First-principles data

crystal  system  functional  remark  lower limit of log10 of the uptake rate on Mo(110) over that on H-terminated Si3N4 (250 °C)  lower limit of log10 of the uptake rate on Mo(110) over that on H-terminated Si3N4 (400 °C)  lower limit of log10 of the uptake rate on Mo(110) over that on H-terminated Si3N4 (550 °C)  upper limit of log10 of the uptake rate on Mo(110) over that on H-terminated Si3N4 (250 °C)  upper limit of log10 of the uptake rate on Mo(110) over that on H-terminated Si3N4 (400 °C)  upper limit of log10 of the uptake rate on Mo(110) over that on H-terminated Si3N4 (550 °C)
bare Mo(110) versus β-Si3N4(0001) with 6.0 Si-H and 6.0 NH per nm²  initial uptake of MoF6 with no inhibitor, precursor pressure of 10 Pa  transition-state theory on optB88-vdW//r2SCAN+rVV10 (no better than guessing on published processes)  r2SCAN+rVV10 missed its lab check on sticking probabilities; first steps on ideal surfaces, not a film's selectivity; the limits are for a further step that takes 1 s or no time; this approach missed its lab check on selectivity; uptake on H-terminated Si3N4 is rough; uptake on Mo(110) may be too high  0.0  7.4  6.7  19.4  18.8  18.5